CaNiCuP2 in P4/nmm | r²SCAN | r2SCAN electron-phonon resistivity at 300 K in the lowest-resistivity direction 24.11 μΩ·cm | ratio of the largest to the smallest principal resistivity calculated with r2SCAN 2.19 | r2SCAN electron-phonon resistivity at 77 K in the Ziman approximation 4.33 μΩ·cm | temperature coefficient of the phonon-limited resistivity at 300 K in r2SCAN 0.372 % per K | Drude relaxation time at 300 K (r2SCAN) 14.2 fs | r2SCAN plasma frequency 3.41 eV
ScZr$_{2}$B$_{4}$C in R$\bar{3}$m | r²SCAN | r2SCAN electron-phonon resistivity at 300 K in the lowest-resistivity direction 11.28 μΩ·cm | ratio of the largest to the smallest principal resistivity calculated with r2SCAN 1.01 | r2SCAN electron-phonon resistivity at 77 K in the Ziman approximation 0.42 μΩ·cm | temperature coefficient of the phonon-limited resistivity at 300 K 0.537 % per K | Drude relaxation time at 300 K (r2SCAN) 23.9 fs | r2SCAN plasma frequency 4.25 eV
LiNi$_{2}$Si in Fm$\bar{3}$m | r²SCAN | r2SCAN electron-phonon resistivity at 300 K in the lowest-resistivity direction 6.36 μΩ·cm | ratio of the largest to the smallest principal resistivity calculated with r2SCAN 1.00 | r2SCAN electron-phonon resistivity at 77 K in the Ziman approximation 0.81 μΩ·cm | temperature coefficient of the phonon-limited resistivity at 300 K in r2SCAN 0.385 % per K | Drude relaxation time at 300 K (r2SCAN) 15.8 fs | r2SCAN plasma frequency 6.98 eV
Ca$_{2}$Cu$_{3}$Zn$_{8}$Al$_{6}$ in R$\bar{3}$m | r²SCAN | r2SCAN electron-phonon resistivity at 300 K in the lowest-resistivity direction 14.28 μΩ·cm | ratio of the largest to the smallest principal resistivity calculated with r2SCAN 1.03 | r2SCAN electron-phonon resistivity at 77 K in the Ziman approximation 2.04 μΩ·cm | temperature coefficient of the phonon-limited resistivity at 300 K in r2SCAN 0.374 % per K | Drude relaxation time at 300 K (r2SCAN) 18.0 fs | r2SCAN plasma frequency 4.32 eV
Cu$_{3}$Sn$_{2}$Sb in P6$_{3}$/mmc | r²SCAN | r2SCAN electron-phonon resistivity at 300 K in the lowest-resistivity direction 9.29 μΩ·cm | ratio of the largest to the smallest principal resistivity calculated with r2SCAN 1.38 | r2SCAN electron-phonon resistivity at 77 K in the Ziman approximation 2.05 μΩ·cm | temperature coefficient of the phonon-limited resistivity at 300 K in r2SCAN 0.347 % per K | Drude relaxation time at 300 K (r2SCAN) 8.6 fs | r2SCAN plasma frequency 7.47 eV
TiV$_{2}$B$_{4}$ in Immm | r²SCAN | r2SCAN electron-phonon resistivity at 300 K in the lowest-resistivity direction 9.94 μΩ·cm | ratio of the largest to the smallest principal resistivity calculated with r2SCAN 1.18 | resistivity due to phonon scattering at 77 K, calculated with Ziman's formula 0.41 μΩ·cm | temperature coefficient of the phonon-limited resistivity at 300 K in r2SCAN 0.509 % per K | Drude relaxation time at 300 K (r2SCAN) 40.1 fs | r2SCAN plasma frequency 3.33 eV
Zr$_{4}$B$_{6}$S in P$\bar{6}$m2 | r²SCAN | r2SCAN electron-phonon resistivity at 300 K in the lowest-resistivity direction 8.58 μΩ·cm | ratio of the largest to the smallest principal resistivity calculated with r2SCAN 1.74 | r2SCAN electron-phonon resistivity at 77 K in the Ziman approximation 0.59 μΩ·cm | temperature coefficient of the phonon-limited resistivity at 300 K in r2SCAN 0.478 % per K | Drude relaxation time at 300 K (r2SCAN) 39.8 fs | r2SCAN plasma frequency 3.51 eV
ScTi2N3 in Immm | r²SCAN | r2SCAN electron-phonon resistivity at 300 K in the lowest-resistivity direction 16.70 μΩ·cm | ratio of the largest to the smallest principal resistivity calculated with r2SCAN 1.31 | r2SCAN electron-phonon resistivity at 77 K in the Ziman approximation 1.26 μΩ·cm | temperature coefficient of the phonon-limited resistivity at 300 K 0.454 % per K | Drude relaxation time at 300 K (r2SCAN) 7.0 fs | r2SCAN plasma frequency 6.08 eV
Sc4O5 in I4/m | r²SCAN | r2SCAN electron-phonon resistivity at 300 K in the lowest-resistivity direction 21.26 μΩ·cm | ratio of the largest to the smallest principal resistivity calculated with r2SCAN 1.77 | r2SCAN electron-phonon resistivity at 77 K in the Ziman approximation 1.43 μΩ·cm | temperature coefficient of the phonon-limited resistivity at 300 K in r2SCAN 0.460 % per K | Drude relaxation time at 300 K (r2SCAN) 9.1 fs | r2SCAN plasma frequency 4.23 eV
HfGeAs in P4/nmm | r²SCAN | r2SCAN electron-phonon resistivity at 300 K in the lowest-resistivity direction 14.57 μΩ·cm | ratio of the largest to the smallest principal resistivity calculated with r2SCAN 5.66 | r2SCAN electron-phonon resistivity at 77 K in the Ziman approximation 3.08 μΩ·cm | temperature coefficient of the phonon-limited resistivity at 300 K in r2SCAN 0.362 % per K | Drude scattering time τ at 300 K 8.7 fs | r2SCAN plasma frequency 5.29 eV
NaCaAg4 in F-43m | r²SCAN | r2SCAN electron-phonon resistivity at 300 K in the lowest-resistivity direction 9.65 μΩ·cm | ratio of the largest to the smallest principal resistivity calculated with r2SCAN 1.00 | r2SCAN electron-phonon resistivity at 77 K in the Ziman approximation 1.99 μΩ·cm | temperature coefficient of the phonon-limited resistivity at 300 K in r2SCAN 0.345 % per K | Drude relaxation time at 300 K (r2SCAN) 17.4 fs | r2SCAN plasma frequency 5.39 eV
ErHg$_{3}$ in P6$_{3}$/mmc | r²SCAN | r2SCAN electron-phonon resistivity at 300 K in the lowest-resistivity direction 24.51 μΩ·cm
Heusler ScPd$_{2}$Sn in Fm$\bar{3}$m | r²SCAN | r2SCAN electron-phonon resistivity at 300 K in the lowest-resistivity direction 47.46 μΩ·cm | ratio of the largest to the smallest principal resistivity calculated with r2SCAN 1.00 | r2SCAN electron-phonon resistivity at 77 K in the Ziman approximation 10.73 μΩ·cm | temperature coefficient of the phonon-limited resistivity at 300 K in r2SCAN 0.340 % per K | Drude relaxation time at 300 K (r2SCAN) 5.0 fs | r2SCAN plasma frequency 4.53 eV
Sc3Ga2Al6Ge in C2/m | r²SCAN | r2SCAN electron-phonon resistivity at 300 K in the lowest-resistivity direction 12.80 μΩ·cm | ratio of the largest to the smallest principal resistivity calculated with r2SCAN 1.17 | r2SCAN electron-phonon resistivity at 77 K in the Ziman approximation 1.62 μΩ·cm | temperature coefficient of the phonon-limited resistivity at 300 K in r2SCAN 0.384 % per K | Drude relaxation time at 300 K (r2SCAN) 11.6 fs | r2SCAN plasma frequency 5.52 eV
Ta9W in P4/m | r²SCAN | r2SCAN electron-phonon resistivity at 300 K in the lowest-resistivity direction 15.11 μΩ·cm | ratio of the largest to the smallest principal resistivity calculated with r2SCAN 1.42 | r2SCAN electron-phonon resistivity at 77 K in the Ziman approximation 3.45 μΩ·cm | temperature coefficient of the phonon-limited resistivity at 300 K in r2SCAN 0.351 % per K | Drude relaxation time at 300 K (r2SCAN) 5.3 fs | r2SCAN plasma frequency 7.00 eV
beta-brass (CuZn) in Pm-3m | r²SCAN | r2SCAN electron-phonon resistivity at 300 K in the lowest-resistivity direction 3.93 μΩ·cm | ratio of the largest to the smallest principal resistivity calculated with r2SCAN 1.00 | r2SCAN electron-phonon resistivity at 77 K in the Ziman approximation 0.73 μΩ·cm | temperature coefficient of the phonon-limited resistivity at 300 K in r2SCAN 0.352 % per K | Drude relaxation time at 300 K (r2SCAN) 12.8 fs | r2SCAN plasma frequency 9.87 eV
Lu$_{3}$MgCu$_{4}$Sn$_{4}$ in P$\bar{4}$3m | r²SCAN | r2SCAN electron-phonon resistivity at 300 K in the lowest-resistivity direction 27.66 μΩ·cm | ratio of the largest to the smallest principal resistivity calculated with r2SCAN 1.00 | r2SCAN electron-phonon resistivity at 77 K in the Ziman approximation 4.59 μΩ·cm | temperature coefficient of the phonon-limited resistivity at 300 K in r2SCAN 0.357 % per K | Drude relaxation time at 300 K (r2SCAN) 18.7 fs | r2SCAN plasma frequency 3.08 eV
Dy$_{2}$Pt$_{2}$Pb in P4/mbm | r²SCAN | r2SCAN electron-phonon resistivity at 300 K in the lowest-resistivity direction 16.99 μΩ·cm | ratio of the largest to the smallest principal resistivity calculated with r2SCAN 1.71 | r2SCAN electron-phonon resistivity at 77 K in the Ziman approximation 5.23 μΩ·cm | temperature coefficient of the phonon-limited resistivity at 300 K in r2SCAN 0.341 % per K | Drude scattering time τ at 300 K 9.2 fs | r2SCAN plasma frequency 4.75 eV
MgHfAgB$_{3}$ in P$\bar{3}$m1 | r²SCAN | r2SCAN electron-phonon resistivity at 300 K in the lowest-resistivity direction 8.50 μΩ·cm | ratio of the largest to the smallest principal resistivity calculated with r2SCAN 4.33 | r2SCAN electron-phonon resistivity at 77 K in the Ziman approximation 1.79 μΩ·cm | temperature coefficient of the phonon-limited resistivity at 300 K in r2SCAN 0.410 % per K | Drude scattering time τ at 300 K 26.3 fs | r2SCAN plasma frequency 4.03 eV
ScNiGa$_{2}$ in Cmcm | r²SCAN | r2SCAN electron-phonon resistivity at 300 K in the lowest-resistivity direction 14.20 μΩ·cm | ratio of the largest to the smallest principal resistivity calculated with r2SCAN 1.76 | r2SCAN electron-phonon resistivity at 77 K in the Ziman approximation 2.80 μΩ·cm | temperature coefficient of the phonon-limited resistivity at 300 K in r2SCAN 0.367 % per K | Drude relaxation time at 300 K (r2SCAN) 14.6 fs | r2SCAN plasma frequency 4.14 eV
Li4B3C5 in P-6m2 | r²SCAN | r2SCAN electron-phonon resistivity at 300 K in the lowest-resistivity direction 10.34 μΩ·cm
PdZnAs in F$\bar{4}$3m | r²SCAN | r2SCAN electron-phonon resistivity at 300 K in the lowest-resistivity direction 44.06 μΩ·cm | ratio of the largest to the smallest principal resistivity calculated with r2SCAN 1.00 | r2SCAN electron-phonon resistivity at 77 K in the Ziman approximation 10.16 μΩ·cm | temperature coefficient of the phonon-limited resistivity at 300 K in r2SCAN 0.340 % per K | Drude relaxation time at 300 K (r2SCAN) 2.7 fs | r2SCAN plasma frequency 6.46 eV
DyMgGa in P$\bar{6}$2m | r²SCAN | r2SCAN electron-phonon resistivity at 300 K in the lowest-resistivity direction 31.27 μΩ·cm | ratio of the largest to the smallest principal resistivity calculated with r2SCAN 2.58 | r2SCAN electron-phonon resistivity at 77 K in the Ziman approximation 9.67 μΩ·cm | temperature coefficient of the phonon-limited resistivity at 300 K in r2SCAN 0.353 % per K | Drude relaxation time at 300 K (r2SCAN) 40.1 fs | r2SCAN plasma frequency 1.52 eV
Y$_{4}$ZrIr$_{2}$ in C2/c | r²SCAN | r2SCAN electron-phonon resistivity at 300 K in the lowest-resistivity direction 163.10 μΩ·cm | ratio of the largest to the smallest principal resistivity calculated with r2SCAN 1.24 | r2SCAN electron-phonon resistivity at 77 K in the Ziman approximation 37.37 μΩ·cm | temperature coefficient of the phonon-limited resistivity at 300 K in r2SCAN 0.346 % per K | Drude relaxation time at 300 K (r2SCAN) 6.1 fs | r2SCAN plasma frequency 2.10 eV